Calculations on an arsenic interstitial in wurtzite aluminum nitride (defect charge of -1) with r2SCAN yield a d_NN(As–N) of 1.87 Å, a d_NN(As–Al) of 2.21 Å, a 2nd shortest As-Al interatomic distance around As of 2.22 Å and an interatomic distance r(As–Al) to the 3rd through 4th closest Al atoms of 2.46 Å.